We ran r2SCAN with HSE06 band edges on a vacancy on the Sr sublattice in Ba2SrSeO6 (space group Fm-3m) (in the growth environment that most promotes this defect) and found that its defect formation energy E^f for a mid-gap Fermi level is 0.12 eV.
We ran HSE06 on the (010) surface of CaAgVO4 (space group Pnma) (top layer O, then CaAgVO2, from the bulk band edges) and found that its E_vac − E_CBM is 3.39 eV.
When a H interstitial in orthorhombic yttrium(III) fluoride (space group Pnma) is calculated with HSE06, the (+/−) level relative to the valence band maximum is 6.60 eV and the (+/−) level's depth below the conduction band minimum is 3.64 eV.
We ran r2SCAN on the (110) surface of MgIn3 (space group Pm-3m) (ending in 2 In over MgIn and, on the other side, ending in MgIn over 2 In) and found that its mean surface excess energy per unit area is 0.49 J/m2 and its mean direction-averaged surface stress (tensile positive) is 0.7 N/m.